Simulation summary

When La4W6O23F (Pc) is calculated with HSE06, the average volume per atom is 15.4 Å^3/atom.
When wurtzite CoO is calculated with HSE06, the computed Eg (direct) is 2.25 eV.
When Tl4Hf3O12 (P-1) is calculated with r2SCAN, the average volume per atom is 13.2 Å^3/atom.
We ran r2SCAN on the (211) surface of La3In5O12 (Ia-3d) (remark: may be polar) and found that its γ_surf is 1.33 J m-2.
When the (001) surface of MgNiSi (P4/nmm) is calculated with PET-MAD, the MLIP molecular adsorption energy of H2 (MLIP-relaxed structures) is -0.08 eV.
We ran HSE06 on K3Na2Au3Hf4O12 (C2/m) and found that its computed energy band gap is 3.42 eV.
When a TlInCl2(110) slab (P4mm) is calculated with r²SCAN+rVV10 (remark: perhaps lowered by a distortion), the γ_surf is 0.34 J m-2.
When RbPaF6 (Cmme) is calculated with r²SCAN+rVV10, the magnetic moment per atom is 0.00 Bohr magnetons per atom.
We ran HSE06 on KSi3As2P (Pbam) and found that its computed Eg (direct) is 2.30 eV.
When AlGeAsO6 (Pmn21) is calculated with r²SCAN+rVV10, the energy separation to the next conduction band at the CBM is 0.84 eV, the closest approach in energy of the top valence band to the next lower band around the VBM is 0.15 eV, the smallest principal effective mass of holes is 1.19 m0, the hole effective mass in the heaviest direction is 2.06 m0, the splitting between the spin-up and spin-down valence band maxima is 0.00 eV and the splitting between the top two valence bands at the VBM is 0.43 eV.
When Mn2Fe2NiBi4 (C2/m) is calculated with r2SCAN, the formation energy per atom is 0.14 eV atom⁻¹.
We ran r2SCAN on HgTa4S8 (P63/mmc) and found that its magnetic moment per atom is 0.00 Bohr magnetons per atom.